{"formula": "rhombohedral Rh3Ti4", "sg": "R-3", "case": "(21-30)-oriented surface", "xc": "r2SCAN", "surface energy [J/m2]": 2.04}
{"formula": "Li2BaSrH6", "sg": "Fm-3m", "case": "(221) surface", "xc": "r2SCAN", "surface energy [J/m2]": 0.68}
{"formula": "tetragonal Nb2ScSi2", "sg": "P4/mbm", "case": "(100)-oriented surface", "xc": "r2SCAN", "surface energy [J/m2]": 2.37}
{"formula": "orthorhombic Ga4Pd4La3", "sg": "Immm", "case": "(107)-oriented surface", "xc": "r2SCAN", "surface energy [J/m2]": 1.00}
{"formula": "tetragonal PtFe4", "sg": "I4/m", "case": "(101)-oriented surface", "xc": "r2SCAN", "surface energy [J/m2]": 2.31}
{"formula": "hexagonal TlY3", "sg": "P6_3/mmc", "case": "(20-21)-oriented surface", "xc": "r2SCAN", "surface energy [J/m2]": 0.95}
{"formula": "orthorhombic Pt13Fe3", "sg": "Amm2", "case": "(013)-oriented surface", "xc": "r2SCAN", "surface energy [J/m2]": 1.78}
{"formula": "Ta8Ru", "sg": "I4/mmm", "case": "(110) surface", "xc": "r2SCAN+rVV10", "surface energy [J/m2]": 2.92}